At the DFT (r2SCAN) level, a neutral interstitial H atom in tetragonal ordered Sn₀.₁Ge₀.₃Si₀.₆ (#119) (30 atoms per supercell, pure elements as reference) shows a formation enthalpy of 1.64 eV.
According to DFT (LDA), a neutral vacancy on the Se sublattice (4-fold site) in triclinic Bi₂Se₃ (#2) (Bi-rich environment, 30 atoms per supercell) (remark: doubtful: it includes the strain energy of another functional's geometry) has a formation enthalpy of 1.21 eV.
At the DFT (r2SCAN) level, a neutral O vacancy (site 4 of 4) in Lu2TaNbO8 (P2) (24-atom cell, from the pure elements) shows a formation enthalpy of 6.58 eV.
According to DFT (PBEsol), a neutral interstitial H atom in tetragonal Rb₂MnF₅ (#123) (32 atoms per supercell, pure elements as reference) has a formation enthalpy of 0.48 eV.
According to DFT (r2SCAN), a neutral vacancy on the Cl sublattice in tetragonal Sr₂CoO₂Cl₂ (#139) (35 atoms per supercell, pure elements as reference) (remark: doubtful: the run may have ended in a false, metastable or unconverged electronic or spin state) has a formation enthalpy of 4.48 eV.
At the r²SCAN+D4 level, a neutral As vacancy in Ga2Al2P3As (Pm) (32-atom cell, from the pure elements) (remark: doubtful: it includes the strain energy of another functional's geometry) shows a formation enthalpy of 4.13 eV.
According to DFT (r2SCAN), a neutral vacancy on the Ge sublattice (site 2 of 5) in orthorhombic Ba₇Al₄Ge₉ (#42) (40 atoms per supercell, pure elements as reference) has a formation enthalpy of 1.68 eV.
According to hybrid DFT (HSE06), neutral interstitial S in monoclinic InCoTiS₃ (#11) (36 atoms per supercell, pure elements as reference) (remark: doubtful: it includes the strain energy of another functional's geometry) has a formation enthalpy of 0.71 eV.
At the DFT (r2SCAN) level, a neutral Zn-on-Cd antisite in hexagonal MgCdZnO₃ (#186) (48 atoms per supercell, pure elements as reference) shows a formation enthalpy of -1.12 eV.
According to DFT (LDA), a neutral As-on-Ag antisite in trigonal ordered Sr₀.₅Ca₀.₅AgAs (#164) (24 atoms per supercell, pure elements as reference) (remark: doubtful: it includes the strain energy of another functional's geometry) has a formation enthalpy of 0.71 eV.
At the hybrid DFT (HSE06) level, a neutral vacancy on the Nb sublattice in cubic Ti₂NbSn (#225) (32 atoms per supercell, pure elements as reference) (remark: doubtful: it includes the strain energy of another functional's geometry) shows a formation enthalpy of 0.87 eV.
According to hybrid DFT (HSE06), a neutral Rh vacancy in YScRhPt (P4mm) (32-atom cell, from the pure elements) (remark: doubtful: it includes the strain energy of another functional's geometry) has a formation enthalpy of 2.09 eV.
At the SevenNet-0 (machine-learned potential) level, a neutral vacancy on the P sublattice (site 7 of 7) in monoclinic ordered GaP₀.₈₇₅As₀.₁₂₅ (#8) (32 atoms per supercell, pure elements as reference) shows a formation enthalpy of 2.51 eV.
According to PET-MAD-S 1.6 (machine-learned potential), a neutral vacancy on the Ag sublattice in triclinic BaAg₂ZnF₈ (#2) (36 atoms per supercell, pure elements as reference) has a formation enthalpy of 1.96 eV.
According to DFT (PBEsol), a neutral vacancy on the Co sublattice in tetragonal NiCo₂Te₄ (#141) (28 atoms per supercell, pure elements as reference) has a formation enthalpy of 1.42 eV.
At the r²SCAN+rVV10 level, a neutral S interstitial in Rb2As2SSe3 (P1) (32-atom cell, from the pure elements) shows a formation enthalpy of 0.28 eV.